Simulation summary

compound & space group & theory & remark & formation energy from the elements [eV per atom] & measured \\
\hline
SnNa₂H₆ & Fm-3m & AM05 & doubtful: it includes the strain energy of another functional's geometry & 0.11 & - \\
AgZnAsO4 & I-4 & DFT (LDA) & - & -1.25 & - \\
AlGa₂SbAs₂ & C222 & DFT-HSE06 & - & 0.01 & - \\
CuMgCa & P4/nmm & TM & doubtful: it includes the strain energy of another functional's geometry & 0.00 & - \\
Hf2O & P42/mnm & DFT-HSE06 & doubtful: it includes the strain energy of another functional's geometry & -1.70 & - \\
Co₃RuZr₂ & R-3m & DFT-PBEsol & - & -0.36 & - \\
Pd₄V₃Ta & I4mm & DFT-PBEsol & - & -0.22 & - \\
silver iodate & R3m & DFT-PBEsol & doubtful: two programs disagree under PBEsol & -0.24 & AgIO3 (Pca21): formation enthalpy -171.1 kJ/mol (298 K) \\
Cu₃Nb & P4/mmm & DFT-r2SCAN & - & 0.05 & - \\
Li2NbSbO6 & R-3 & DFT (LDA) & doubtful: it includes the strain energy of another functional's geometry & -2.49 & - \\
Al₂NbMo & P4/mmm & DFT-r2SCAN & - & -0.23 & - \\
ordered Ca₂Si₀.₅Ge₀.₅ & R-3m & DFT-HSE06 & doubtful: it includes the strain energy of another functional's geometry & -0.56 & - \\
YAgCa₂ & P4mm & DFT-PBEsol & - & -0.12 & - \\
WMo₂Ti₃B₆ & C2 & DFT-PBEsol & - & -0.87 & - \\
Al₂GaPt & Cmcm & SevenNet-l3i5 (machine-learned potential) & - & -0.62 & - \\
nickel indium sulfide & C2/m & rVV10 & - & -0.53 & - \\
CsKPt3Se4 & Fmm2 & BEEF-vdW & - & -0.69 & - \\
PbHf₂Ba₃O₉ & P-3m1 & DFT-HSE06 & - & -2.87 & - \\
Si9C & R3m & DFT (LDA) & - & 0.20 & - \\
Ag2CuAsS4 & I-4 & rSCAN & doubtful: it includes the strain energy of another functional's geometry & -0.20 & - \\
MoCs₂OF₅ & I4mm & DFT (LDA) & doubtful: it includes the strain energy of another functional's geometry & -2.80 & - \\
Zr₃Mo₂Ti₃C₈ & P3m1 & BEEF-vdW & - & -0.08 & - \\
InLaSiGe & P3m1 & MACE-MPA-0 (machine-learned potential) & - & -0.43 & - \\
KO₂Cl & Cmcm & DFT-PBEsol & - & -0.77 & - \\